Computed values

| formula | symmetry | system | method | remark | result |
|---|---|---|---|---|---|
| α-Ti | - | +3.6% shear strain between [0001] and [11-20] | HSE03 | - | density of states within about 0.2 eV of the Fermi level 0.685 states/eV per atom; mean Fermi velocity 3.703 10⁵ m/s; energy relative to the unstrained cell 4.669 meV/atom; shear stress 2.316 GPa |
| MgIr2Sn2 intermetallic | P-3m1 | - | vdW-DF2 | - | theoretical band gap 0.00 eV |
| Li6SbO5I | F-43m | on the lattice of Li6PO5I | HSE06+BSE | - | refractive index at 589 nm with excitons 2.017 |
| Ti3Pt3Ge2Pb | I-4m2 | - | r2SCAN | doubtful | mean electronic relative permittivity 19.12; long-wavelength refractive index (mean over directions) 4.373 |